First-principles data

Compound  System  Functional  Remark  Stable charge state with the Fermi level at the VBM of monoclinic HfO$_{2}$ [e]  Equilibrium charge state q for E$_{F}$ at the monoclinic HfO$_{2}$ CBM [e]
oxygen vacancy with an added hydrogen atom near the interface of monoclinic HfO$_{2}$(001) deposited on amorphous SiO$_{2}$  0.6 Å into the amorphous SiO2 from interface 1  hybrid DFT (HSE06)  one site in one model; shallow levels aren't counted; the passivant doesn't stay bonded at the defect; a nearby site is lower; a lower state of another sort isn't counted; includes a wider rearrangement of the stack; its rebonding leaves an atom further out short of a bond  3  -1